First-principles data

Formula & Space group & System & Functional & Remark & Result \\
\hline
hydroxylated monoclinic HfO2(-111), with 2.3 terminal OH and 2.3 bridging OH per nm² & - & Cl atom (bonded to Ti; one of 2 alike) of intact adsorbed TiCl4, coverage 0.76 per nm² & HSE06 ΔSCF on r2SCAN+rVV10 geometries & not checked against measurements; a bond of the surface opens & chemical shift ΔEb of the chlorine 2p3/2 binding energy relative to chlorine bonded to titanium in TiCl₄ vapour -2.33 eV \\
isolated Ir adatom on Ir(111) with 0.25 ML of Mo substituted into the surface layer & - & - & PBEsol & the same calculation in r2SCAN+rVV10 missed its lab check on metal adatoms; the added element's arrangement is assumed & atomic adsorption energy with respect to the isolated atom (negative means binding) -6.817 eV \\
hydroxylated monoclinic ZrO2(-111), with 4.5 bridging OH per nm² & - & reaction HfCp2Me2 → Hf(C5H5)2Me* + Me* (HfCp2Me2 = bis(cyclopentadienyl)dimethylhafnium), 1.33 nm² cell, gas at 10 Pa & transition-state theory on optB88-vdW//r2SCAN+rVV10 & r2SCAN+rVV10 missed its lab check on sticking probabilities; a lower path may exist; includes a rearrangement of the surface; with estimated vibrations & lg(k/s⁻¹) for the reaction starting from the adsorbed state, 250 °C 6.6 \\
single gas-phase pair of neutral B atoms & - & lowest unrestricted SCF solution located & scalar-relativistic r2SCAN & - & net number of unpaired spins at a separation of 0.05 Å 0.00; net number of unpaired spins at a separation of 0.07 Å 0.00; net number of unpaired spins at a separation of 0.1 Å 0.00; net number of unpaired spins at a separation of 0.125 Å 0.00; net number of unpaired spins at a separation of 0.15 Å 0.00; net number of unpaired spins at a separation of 0.2 Å 0.00 \\
a-In₂O₃ & - & O atom (of a hydroxyl; neighbours In at 2.31 Å (which has 6 O), In at 2.32 Å (6 O), In at 2.49 Å (6 O); H at 0.970 Å; 0.97 Å from the defect) at interstitial H (charge -1; as a hydroxyl; nearest metals In at 2.6 Å, In at 2.7 Å, In at 2.7 Å, In at 2.8 Å and In at 2.9 Å) & r2SCAN & not checked against measurements; a learned potential made the glass; it may ionize in a larger cell; metals trap two of the electrons, and in HSE06 such forms are almost never as stable as charge +1; without the cell's charged background, about 0.2 eV higher per unit of positive charge; with the core hole its sign may differ & O 1s XPS binding energy shift (initial-state approximation) referenced to the mean of all O sites in the defect-free film 0.73 eV; initial-state chemical shift of the O 1s XPS binding energy from the same atom's defect-free value 0.96 eV \\
freestanding (001)-oriented rutile SnO₂ (P42/mnm) film 11 cation layers thick & - & pristine surface & r2SCAN+rVV10 & not checked against measurements; the k-mesh can miss a band edge & ionization energy averaged over both surfaces 6.64 eV; χ (mean of both faces) 5.46 eV; computed band gap (counting any surface states) 1.2 eV \\
α-cristobalite SiO₂(101) with a single-silanol density of 4.9 nm⁻² & - & band of the Si-O stretch of OH bonded to Hf and Si (mixed with the motion of the slab's own bonds; one mode per cell) at the reacting site after the step O-H* + HfCl4 → O-HfCl3* + HCl, cell covering 1.6 square nanometres & rev-vdW-DF2 & not checked against measurements; the product may have lower forms; less sure, as it couples to atoms that were held & surface-normal component of the infrared intensity per cell 35 km/mol \\
Nb3B3C & Cmcm & r2SCAN structure, axes c < a < b & r2SCAN + Boltzmann transport with a constant mean free path & this method missed its lab check; so anisotropic that a polycrystal's value can lie far from the mean & ordinary Hall effect (OHE) coefficient in a weak a-axis magnetic field at 295 K (negative for electrons) -5.36 ×10⁻¹⁰ m³/C; ordinary Hall effect (OHE) coefficient in a weak b-axis magnetic field at 295 K (negative for electrons) -1.24 ×10⁻¹⁰ m³/C; low-field ordinary Hall coeff. (295 K, B ∥ c, n-type negative) -5.05 ×10⁻¹⁰ m³/C; ordinary RH at 295 K (low-field limit, directional average, negative if electron-like) -3.88 ×10⁻¹⁰ m³/C \\
beta-trisilicon tetranitride & #176 & complex of a carbon dopant on a nitrogen site and a carbon dopant on a silicon site, charge 0, spin 1/2, on the N site with 3 Si at a mean 1.73 Å, about Cs symmetry, nucleus: Si with 4 N at 1.72 to 1.77 Å, 4.03 Å from the atom with the most spin, mean of 2 alike & PBEsol on HSE06 geometries & - & net spin within the atom's Voronoi cell 0.003 electrons \\
amorphous indium gallium zinc oxide with an atomic ratio of In:Ga:Zn = 5:1:3 & - & O atom (of a hydroxyl; neighbours Ga at 1.95 Å (which has 4 O), Zn at 1.96 Å (4 O), In at 2.43 Å (5 O); H at 1.082 Å; 1.08 Å from the defect) at interstitial H (charge -1; as a hydroxyl; nearest metals Zn at 2.4 Å, Ga at 2.5 Å, In at 2.6 Å, In at 2.7 Å and In at 2.8 Å) & HSE06 ΔSCF on r2SCAN geometries & a learned potential made the glass; metals trap two of the electrons, and in HSE06 such forms are almost never as stable as charge +1; without the cell's charged background, about 0.2 eV higher per unit of positive charge & O 1s core-level binding energy shift relative to the O average in the defect-free film 1.21 eV \\
Langmuir–Hinshelwood step cyclo[C(O)CH₂CHCHCHCHCHCH](a) + O(a) → cyclo[C(O)CHCHCHCHCHCHCH](a) + OH(a) over Cu(111) & - & - & rev-vdW-DF2 & not checked against measurements & reaction energy E_rxn, non-interacting separate adsorbates -0.39 eV \\
wurtzite zinc monoxide & #186 & complex of a copper dopant on a zinc site and a fluorine dopant on an oxygen site, charge +1, Cs symmetry, local vibrational mode: the 2nd highest of 2, in a phonon gap & HSE06 at r2SCAN's lattice & its lab check passed, but had no case like this & harm. freq. 282 1/cm \\
Si₂ON₂ (disilicon dinitride oxide) & #36 & beryllium dopant on a silicon site & HSE06 & the host's gap may be too narrow & acceptor ionization energy (0/-1) 1.36 eV; charge-state transition level (0/-1) under the CBM 5.24 eV; charge-state transition level (-1/-2) referenced to the VBM 2.00 eV; charge-state transition level (-1/-2) under the CBM 4.59 eV \\
gaseous V(OiPr)3 & - & name: triisopropoxovanadium & ωB97M-V without VV10//ωB97X-D3(BJ) & not checked against measurements & mean static electronic polarizability ⟨α⟩ 24.1 Å^3 \\
a 2-atom Au cluster on Rh(111) & - & lowest flat-lying form & PBEsol & - & minimum Au-Au interatomic distance in the cluster 2.74 Å; shortest adsorbate–Rh(surface) distance 2.65 Å; Σq_Bader over the cluster atoms -0.27 e; net Hirshfeld spin moment of the cluster 0.0 μB; cluster–substrate binding energy excluding the relaxation of the detached cluster (positive = bound) 4.64 eV \\
Cl substituting for Cu at the coincidence interface of Al-terminated θ-CuAl2(001) with Ti(0001) & - & areal solute density 1/1.08 nm⁻², commensurate 3:15 surface cells, θ = 15°, ε(Ti) = 0.1%, -3.6% & PBEsol & not checked against measurements; an idealized interface, with no sites tried inside the Ti; the partner has distorted; the interface was relaxed in a higher electronic state; the solute relaxes over 1 Å off that site & solute binding energy at the most stable site relative to a substitutional site in bulk CuAl₂, negative if bound -2.48 eV \\
hydroxyl-covered MgO(111) with a starting bridging OH coverage of 13.1 nm⁻², after ligand exchange of 9.8 OH per nm² for Cl & - & removal of one surface atom as MgCl2(g), simulation cell with a 0.92 nm² cross-section parallel to the surface & RPBE//r2SCAN+rVV10 & not checked against measurements; a rebuilt layer, which a real surface needn't reach; an upper bound; this coverage is unstable against its neighbours, or a lower structure was missed & removal energy at the easiest site found, with any ligands taken from the surface 1.25 eV \\
gaseous AlCl2 & - & name: aluminium dichloride & r2SCAN-D4//ωB97X-D3(BJ) & not checked against measurements & ionisation energy (vertical) 8.91 eV; vertical electron affinity 1.59 eV; adiabatic electron affinity 2.09 eV; anion vertical electron detachment energy (VEDE) 2.59 eV \\
4H-carborundum & - & vacant carbon site, C(k) site, total magnetization 0 μ_B (q = 0) and 1 μ_B (q = -1) & DD-r2SCAN & a lower electronic state was found; one charge is never the lowest (negative U); such values missed their lab check & vertical emission energy for radiative electron capture at charge state 0 0.10 eV; E_abs for electron photoemission to the conduction band from q = -1 (vertical) 1.44 eV; vertical photoluminescence energy for hole capture at charge -1 2.06 eV; vertical optical ionization energy, hole to the valence band, initial charge state 0 3.40 eV \\
polar orthorhombic (Pca21) Hf0.5Zr0.5O2 with Y on 6.25% of the cation sites, Ge on 3.12% of the cation sites and compensating vacancies on 1.56% of the O sites & - & stress-free, one quasi-random Zr15Hf14Y2GeO63 cell, uniform polarization reversal through the tetragonal structure & PBEsol & not checked against measurements & energy barrier to polarisation reversal, ΔEb 40.1 meV per formula unit; ΔE between final and initial polarization states, E_final − E_initial, with dopants kept on their original sites 22.9 meV per formula unit; half of the polarisation reversal 2P_s along the c-axis 46.5 μC/cm² \\
Si (elemental silicon) & #227 & cleavage along a (100) plane doped with P at Si sites, P areal density 1.69 nm⁻², i.e. 1 per 4 in-plane primitive cells, uncharged cell, interlayer spacing 1.36 Å at the cut & r2SCAN & on a k-mesh that may miss the band edges & computed band gap at a rigid opening of 0.25 Å 0.00 eV; computed band gap at a rigid opening of 0.45 Å 0.00 eV; computed band gap at a rigid opening of 0.65 Å 0.00 eV; computed band gap at a rigid opening of 0.9 Å 0.00 eV; computed band gap at a rigid opening of 1.4 Å 0.00 eV; computed band gap at a rigid opening of 2.2 Å 0.00 eV \\
a-InGaZnO₄ (low density, 4.75 g/cc) & - & Zn atom (bonded to 4 O; 3.56 Å from the defect) at an O vacancy (charge +2; the missing O was bonded to 3 In and 1 Ga; nearest metals In at 2.4 Å, In at 2.6 Å, Ga at 2.7 Å, In at 3.0 Å and Zn at 3.6 Å) & r2SCAN & such values missed their lab check; a learned potential made the glass; the structure isn't a minimum in HSE06; includes a lasting rearrangement of the glass & zinc-67 quadrupolar coupling C_Q 20.2 MHz; electric-field-gradient (EFG) asymmetry η 0.88 \\
amorphous In-Ga mixed oxide with a molar In-to-Ga ratio of 3:1 & - & O atom (bonded to 3 In at 2.03 to 2.21 Å), defect-free, melt-quenched sample 3 & r2SCAN & such values missed their lab check; a learned potential made the glass & C_Q(¹⁷O) 4.35 MHz; electric-field-gradient (EFG) asymmetry η 0.78 \\
aqueous conversion of [FeF4(H2O)2]⁻ (octahedral, sextet) to [FeF4(H2O)]⁻ (trigonal bipyramidal, sextet) & - & balanced with H2O(l) & r2SCAN-D4/SMD//B3LYP-D4 with no outer waters & not checked against measurements & standard Gibbs free energy change at 25 °C 0.8 kJ mol⁻¹ \\
α-aluminium oxide & #167 & calcium dopant on an aluminum site, charge -1, atom: Al with 6 O at 1.90 to 1.93 Å, 2.9 Å from the defect & PBEsol ΔSCF on r2SCAN geometries & such values missed their lab check, which had only other elements & Al 2p core-level binding energy shift from the defect-free crystal -0.59 eV \\
silicon dangling bond back-bonded to one silicon and two germanium atoms near the interface of HfO₂/SiO₂ on Si₀.₇₅Ge₀.₂₅(001) biaxially strained to match silicon & - & 0.6 Å into the Si0.75Ge0.25 from interface 4, the lower (001) face of Si0.75Ge0.25 against SiO2, total charge 0, reaction: Si• + HF → Si-F + H & LC-ωPBE & one path at one site in one model; the released atom ends up bonded, not free; not checked against measurements & EIS − E(DB⁰) − E(HF, gas) -0.07 eV; final-state energy on the reaction path, measured from the unreacted neutral dangling bond and isolated HF 0.03 eV; ΔE_rxn (separated reactants → separated products) 0.40 eV \\
Rh(cyclo[CCHCHCHCH])(CO)2 adsorbed on Si-terminated MnP-type RhSi(011) (axes b < a < c) & - & - & rev-vdW-DF2 & - & minimum adsorbate–surface Rh–Si distance 2.41 Å; shortest bond from adsorbate Rh to surface Rh 2.77 Å; minimum adsorbate–surface C–Rh distance 2.11 Å; minimum adsorbate–surface C–Si distance 1.96 Å; longest Rh-C bond length in the adsorbate 2.18 Å; d_max(C-C) within the adsorbate 1.54 Å \\
gaseous MoCl(OEt)⁻ & - & sextet, anion of: chloro(ethoxo)molybdenum & B2GP-PLYP-D3(BJ)//ωB97X-D3(BJ) & - & quartet-state electronic energy with respect to the sextet state 0.38 eV \\
h-boron nitride & - & hydrogen in an interstitial position, at the measured lattice, charge -1, C3v symmetry, local vibrational mode: the only one, mainly a stretch of B-H & r2SCAN & - & kinetic energy distribution (KED) fraction for the H atom in the defect 0.94; fraction of the mode's kinetic energy on a B atom 1.21 Å from the defect's H atom 0.06; angle between the c axis and the displacement of the defect H atom 0 deg \\
gaseous [CuH]2 & - & name: copper monohydride dimer & CCSD(T)//ωB97X-D3(BJ) & not checked against measurements & ionisation energy (vertical) 8.50 eV; AIE (cation rearranges) 7.93 eV; vertical electron affinity 1.37 eV; adiabatic electron affinity 1.40 eV; anion vertical electron detachment energy (VEDE) 1.51 eV \\
amorphous indium gallium zinc oxide with an atomic ratio of In:Ga:Zn = 1:2:1 & - & O atom (bonded to 1 In, 1 Ga and 1 Zn; to 2 In, 1 Ga and 1 Zn without the defect; 2.92 Å from the defect) at an O vacancy holding one H (charge -1; as H on metal; the missing O was bonded to 1 In and 2 Ga; nearest metals In at 1.6 Å, Ga at 1.7 Å, Ga at 2.0 Å, Zn at 3.4 Å and In at 3.8 Å) & HSE06 on r2SCAN geometries & such values missed their lab check; a learned potential made the glass; metals trap two of the electrons, and in HSE06 such forms are almost never as stable as charge +1 & C_Q(¹⁷O) -4.00 MHz \\
lanthanum-doped wurtzite Al₀.₇₅Sc₀.₂₅N (8.33% of cation sites) & - & zero stress, one Al₃₂Sc₁₂La₄N₄₈ special quasirandom structure (SQS), single-domain & LDA & the same calculation in r2SCAN+rVV10 missed its lab check & piezoelectric charge coefficient (d33) 20.2 pm/V; piezoelectric charge coefficient (d31) -7.7 pm/V; piezoelectric charge coefficient (d15) -5.9 pm/V; piezoelectric strain coefficient d33,f of a laterally clamped film, along c 11.49 pm/V \\